Formula  Symmetry  System  Theory  Remark  Result
gas-phase DEA reaction MoSF$_4$ + e⁻ → MoSF$_3$ + F⁻  -  -  ωB97M-V//ωB97X-D3(BJ)  not checked against measurements  thermochemical threshold energy at 0 K 0.96 eV
gaseous WCl5(SMe)  -  -  PBE0-D3(BJ)  -  dipole moment 3.15 D; HOMO energy -7.87 eV; calculated HOMO-LUMO gap 3.05 eV; zero-point energy 120.7 kJ/mol; standard entropy at 298 K 487 J/(mol K); harmonic wavenumber of the strongest infrared band 364 cm-1
amorphous MoO$_3$ surface bearing 4.1 OH groups per square nanometer, a model of the native oxide on Mo metal  -  reaction Hf(NMe2)4 → Hf(NMe2)3* + NMe2* (Hf(NMe2)4 = tetrakis(dimethylamido)hafnium) at a full inhibitor layer of aniline (bound by aniline + OH* → C6H6N* + H2O; 2.7 per nm²), 1.46 nm² surface unit cell, gas-phase pressure of 10 Pa  transition-state theory on HSE06-D3(BJ)//r2SCAN+rVV10  not checked against measurements; a structure isn't fully relaxed; from a constrained structure, not a true saddle; one patch of a glass that a learned potential made; with estimated vibrations  log10 of the rate constant of the reaction from the adsorbed state in s⁻¹ (250 °C) 6.5
tungsten (W)  Im$\bar{3}$m  hop of a single Ru impurity into an adjacent W vacancy, jump distance 2.74 Å, fractional displacement (0.5, 0.5, 0.5)  GGA-PBEsol  not checked against measurements  energy barrier 1.24 eV
polar orthorhombic ZrO$_2$ containing Sn on 6.25% of cation sites and uncompensated V_O on 1.56% of O sites  -  no applied stress, Zr$_{30}$Sn$_2$O$_{63}$ quasirandom supercell (one configuration), homogeneous reversal via polar-spacer layer interchange  r2SCAN+rVV10  -  volume per cation site (at the transition state) 34.14 Å³; calculated band gap (at the transition state) 2.9 eV
amorphous SiO2 of low density  -  reaction Si-O + HF → Si-F + H-O of one molecule with one Si-O bond, at one 1.61 Å bond picked for a low transition state, with the attacked Si bonded to 4 O, and the leaving O to 2 Si at an angle of 125° to the bond  PBE0-D3(BJ) on r2SCAN+rVV10 geometries  the glass is a bond-switching model  calculated gap of the cell at Γ (before the molecule comes) 8.24 eV; calculated gap of the cell at Γ (with the molecule beside it, before it reacts) 8.22 eV; calculated gap of the cell at Γ (in the product) 8.24 eV
(21$\bar{3}$2) twin interface in Zr (hcp)  -  -  r²SCAN  r2SCAN puts another bulk phase lower  radius of the largest interstitial hole, to the nearest nucleus 2.27 Å
clean (100) surface of silicon with buckled dimers in a p(2×2) arrangement  -  one impact of a neutral 50 eV Ar atom, incident at 75° from the normal, on a line that passes 1.56 Å from Si at the top and 1.55 Å from Si 0.7 Å below the top, slab at 0 K  r2SCAN molecular dynamics  not checked against measurements; one trajectory, not a mean  kinetic energy of the reflected Ar 43.87 eV; share of its energy that the reflected Ar keeps 87.7 %; exit angle of the reflected Ar (from the normal) 77 degrees; scattering angle of the reflected Ar (from its incident direction) 29 degrees
As-doped wurtzite Al$_{0.67}$Sc$_{0.33}$N (2.08% anion substitution)  -  relaxed lattice parameters and positions (zero stress), one Al$_{32}$Sc$_{16}$N$_{47}$As SQS, no configurational averaging  GGA-PBEsol  the same calculation in r2SCAN+rVV10 missed its lab check  optical permittivity perpendicular to c 5.56; optical permittivity along c 5.94
In4AsP3  P-43m  F on P's site, an ordered alloy  HSE  -  distance from the F atom to its nearest neighbour, In (charge +2) 2.25 Å; displacement of the F atom from the lattice site (charge +2) 0.70 Å; distance from the F atom to its nearest neighbour, In (charge 0) 2.21 Å; displacement of the F atom from the lattice site (charge 0) 1.15 Å
gas-phase ion-pair formation e⁻ + AsH2(SMe) → AsH2⁺ + SMe⁻ + e⁻  -  -  B2GP-PLYP-D3(BJ)//ωB97X-D3(BJ)  not checked against measurements  thermochemical threshold energy at 0 K 10.04 eV
amorphous In-Ga-Zn-O (In:Ga:Zn = 3:1:1)  -  In atom (bonded to 6 O at 2.10 to 2.34 Å), undefected host, quenched structure no. 4  r²SCAN  such values missed their lab check, which had only other elements; a learned potential made the glass  quadrupole coupling C_Q of ¹¹⁵In -197 MHz; field-gradient asymmetry η 0.60
the reaction CH3CHCH* → CH3CCH* + H* on Mo/Si-terminated tetragonal MoSi2(110)  -  -  rev-vdW-DF2  -  C-H distance in the transition state (breaking bond) 1.55 Å; magnitude of the transition state's imaginary frequency (rigid slab) 607 cm-1; net Bader charge on the adsorbate in the transition state -1.63 e; zero-point correction to the forward barrier -0.14 eV
e + AlBr$_2$I → Br + AlBrI+ + 2e (dissociative ionization, gas phase)  -  -  PBE0-D3(BJ)//ωB97X-D3(BJ)  not checked against measurements  thermochemical threshold energy at 0 K 11.50 eV
clean Si-Co-Si trilayer-terminated CoSi$_2$(111)  -  Si atom (bonded to O and 3 C) of intact adsorbed SiMe3(OMe), adsorption density 0.91 nm⁻²  r2SCAN ΔSCF on r2SCAN+rVV10 geometries  its lab check passed, but had no case like this; the hole is probably overscreened in this small cell  core-level Si 2p3/2 binding energy (from the Fermi level, calibrated to one measured line) 101.58 eV; core-level Si 2p3/2 binding-energy shift (relative to the substrate's own line) 2.19 eV; final-state (screening) part of the Si 2p3/2 shift (relative to the substrate's own line) 1.83 eV
the gas-phase dissociation Ta(OH)⁻ → Ta⁻ + OH  -  -  ωB97M-V//ωB97X-D3(BJ)  not checked against measurements; an atom's spin-orbit lowering may be too small  dissociation energy at 0 K 5.34 eV
amorphous In-Ga-Zn oxide (In:Ga:Zn = 1:3:6)  -  Zn atom (bonded to 5 O; to 4 O without the defect; 2.38 Å from the defect) at interstitial H (charge -1; as a hydroxyl; nearest metals Zn at 2.4 Å, Zn at 2.4 Å, Zn at 2.6 Å, Ga at 2.7 Å and Ga at 2.8 Å)  LAK on r2SCAN geometries  such values missed their lab check; a learned potential made the glass; metals trap two of the electrons, and in HSE06 such forms are almost never as stable as charge +1; includes a lasting rearrangement of the glass  quadrupole coupling C_Q of ⁶⁷Zn -10.7 MHz
Si–Si bond cleavage in the silicon cluster model Si(OH)$_3$-SiH$_3$ by HF$_2$⁻ in the presence of NH$_4$⁺ in aqueous solution  -  3 more waters included explicitly, 1 mol dm⁻³ etchant with its components already associated, proceeds associatively  ωB97M-V/SMD//B3LYP-D4  this method missed its lab check  Gibbs energy barrier at 25 °C (largest rise from the reactants or any minimum reached first) 73.9 kJ/mol; log10 of the Eyring rate per bond in s⁻¹ (25 °C, 1 mol/L of preassociated etchant) -0.1
*Ru(CO) → *Ru + *CO on Ru(0001)  -  -  optB88-vdW//rev-vdW-DF2  the same calculation in rev-vdW-DF2 missed its lab check  activation barrier from the adsorbed reactant 0.26 eV
gas-phase dissociation Rh(Me-amd)(CO)2 → Rh(Me-amd)(CO) + CO  -  Me-amd: N,N'-dimethylacetamidinato  r2SCAN-D4//ωB97X-D3(BJ)  not checked against measurements  bond dissociation energy at 0 K 2.48 eV
[Ru(C$_6$H$_5$N$_3$)(OH)(H$_2$O)$_4$]²⁺ dissolved in water  -  octahedral, doublet, ligand bound by 1 ring N, protonated at ring N; ligand, in any protonation state: benzotriazole  ωB97M-V/SMD//B3LYP-D4 with 12 explicit outer waters  -  total intrinsic atomic orbital charge on the outer waters 0.62 e
non-crystalline Al$_2$O$_3$ with 7.2 F atoms per square nanometre  -  reaction AlI3* → Al vacancy + AlI3(g) at a top Al atom (originally bonded to 2 O and 2 F), lateral cell area of 1.11 nm²  rev-vdW-DF2//r2SCAN+rVV10  not checked against measurements; a state may be metastable; one patch of a glass that a learned potential made; the surface is metastable, as it has a lower form  desorption energy of the etch product 1.64 eV
β-gallium oxide  -  oxygen self-interstitial complexed with an oxygen self-interstitial, charge -1, spin 1/2, about Ci symmetry, nucleus: Ga with 4 O at 1.84 to 1.88 Å, 2.48 Å from the atom with the most spin, mean of 2 alike  HSE  this charge is never the stable one; the isotropic part lacks core polarization  isotropic ⁶⁹Ga hyperfine coupling a -9.92 MHz; axial ⁶⁹Ga hyperfine coupling b (A∥ = a + 2b) 0.87 MHz
the hcp Ru(0001) / Al-terminated Cmmm Al2Ti(001) junction  -  listed from the bottom up, matched at 15:4 surface cells, strained by up to 1.8%, each crystal's close-packed rows turned from the last one's by 13°  RPBE  the same calculation in r2SCAN missed its lab check; an idealized interface  work of adhesion (between the lower Ru and the upper Al2Ti) 3.46 J/m²
a-Si$_3$N$_4$ with 4.3 NH$_2$/nm² and 4.3 NH/nm²  -  tetrakis(dimethylamido)hafnium adsorbed on a full inhibitor layer of butanoic acid (bound by nPrCOOH + NH2* → C4H7O2* + NH3; 4.3 per nm²), less one molecule per cell,, 1.16 nm² surface unit cell, gas-phase pressure of 10 Pa  transition-state theory on ωB97M-V//r2SCAN+rVV10  not checked against measurements; one patch of a glass that a learned potential made; the slab has a lower form; with estimated vibrations  log10 of the equilibrium fractional coverage by the intact molecule, ignoring reactions (250 °C) -8.1
GaMe3 adsorbed on hydroxylated hexagonal La2O3(0001), with 10.0 OH per nm²  -  coverage 0.83 × 10¹⁴ cm⁻², molecular state  r2SCAN+rVV10  one of several forms of this termination; the surface is metastable, as it has a lower form; a bond of the surface opens  net Bader charge on the adsorbate -0.10 e; vacuum level shift on adsorption 0.71 eV
adsorbed PO on Co(0001)  -  -  r2SCAN+rVV10//rev-vdW-DF2  the same calculation in rev-vdW-DF2 missed its lab check  formation energy (against H2O(g), PH3(g) and H2(g)) -1.19 eV
Pbcn-phase HfO$_2$ with Y and Nb substituting 12.5% and 12.5% of the cations, respectively  -  relaxed lattice parameters and positions (zero stress), one Hf$_{24}$Y$_4$Nb$_4$O$_{64}$ SQS, no configurational averaging  HSE06 on r2SCAN+rVV10 geometries  not checked against measurements  highest filled level relative to the polar Pca21 phase's (aligned at the anions) -0.34 eV; lowest empty level relative to the polar Pca21 phase's (aligned at the anions) 0.29 eV
N-terminated ε-TaN(10$\bar{1}$1) with one Ta atom 3.3 Å below the surface replaced by Br  -  -  rev-vdW-DF2  this method missed its lab check on pure metals  substitution energy (Br taken from gaseous HBr minus ½ H2, Ta returned to solid Ta) 6.71 eV
amorphous In-Ga-Zn-O (In:Ga:Zn = 2:1:2)  -  Ga atom (bonded to 5 O at 1.80 to 2.20 Å), undefected host, quenched structure no. 2  r²SCAN  such values missed their lab check; a learned potential made the glass; the sign means little, as η is near 1  quadrupole coupling C_Q of ⁷¹Ga 27.1 MHz; field-gradient asymmetry η 0.98
Li2AgIn  F-43m  r2SCAN structure  GGA-PBEsol  -  mean Fermi velocity 10.7 ×10⁵ m/s
pseudomorphic Re overlayer on single-layer MoS$_2$  -  2 monolayers  r2SCAN+rVV10  -  work function 4.84 eV; shortest distance from the first layer to substrate S 2.43 Å; Bader charge per atom of the first layer 0.23 e; magnitude of the top layer's Hirshfeld spin moment per atom 0.00 μB; top layer's d-band centre relative to the Fermi level -1.31 eV